DFT results

When sulfur incorporated on the nitrogen sublattice (S(N)) (next to 4 Hf and 2 Zr) in HfZr3TiN5 (I4mm) (1 out of 25) is calculated with HSE, the ΔE_sub is 2.7 eV.
When Ni4ZrTi3 (I4/mmm) is calculated with r²SCAN, the V/N is 14 Å³ per atom.
When K3RbLi4Te4 (I4mm) is calculated with GGA-PBEsol, the electron effective mass is 0.24 m_e.
We ran GGA-PBEsol on Ag4Al3(010) surface (Cm) (7.4 Å slab) and found that its N(E) within ~0.2 eV of EF is 0.332 states/eV per atom.
We ran r²SCAN on O substituting for N (site 2 of 2) in In2NP (Pmm2) (1 in 6) and found that its calculated E_gap (HOMO-LUMO) is 0.000 eV.
When Co13Pd (Cm) is calculated with HSEsol (remark: doubtful: the run may have ended in a false, metastable or unconverged electronic or spin state), the N(E) within ~0.4 eV of EF is 0.348 states/eV per atom, the spin polarisation in the vicinity of the Fermi level is -48.79 % and the largest local spin magnetic moment μ_spin is 2.140 μ_B.
We ran vdW-DF2 on Hf2TiVO8 (Pmmm) and found that its calculated max. energy gap near EF is 0.806 eV and its calculated E_gap (HOMO-LUMO) is 0.000 eV.
We ran GGA-PBEsol on IrBiP(001) surface (P21/c) (5.9 Å slab) and found that its WF is 4.5 eV.